Simulation summary

r2SCAN meta-GGA predicts that cubic Sc3MgRh4 (space group Im-3m) has a shear modulus of 67 GPa and a Young's modulus of 173 GPa.
r2SCAN+rVV10 predicts that rhombohedral platinum sesquisulfide (space group R-3m) has a shear modulus of 39 GPa and a Young's modulus of 95 GPa.
r2SCAN meta-GGA predicts that orthorhombic ScTi2Pb (space group Cmcm) has a shear modulus of 36 GPa and a Young's modulus of 94 GPa.
r2SCAN+rVV10 predicts that Pb3Sb8 (space group R-3m) has a shear modulus of 25 GPa and a Young's modulus of 62 GPa.
r2SCAN+rVV10 gives monoclinic YTh3 (space group C2/m) a shear modulus of 33 GPa and a Young's modulus of 81 GPa.
r2SCAN meta-GGA gives MgIn2SnN4 (space group I-42m) a shear modulus of 59 GPa and a Young's modulus of 156 GPa.
r2SCAN meta-GGA gives trigonal Rb2AgCrCl6 (space group P-3m1) a shear modulus of 5 GPa and a Young's modulus of 14 GPa.
r2SCAN+rVV10 predicts that tetragonal Ca4MgSn3 (space group I4/mcm) has a shear modulus of 21 GPa and a Young's modulus of 53 GPa.